Gd2O2Te (I4/mmm) by MACE-MPA-0+D3(BJ) (machine-learned potential) (remark: without LO-TO splitting) → top zone-centre optical mode 489 1/cm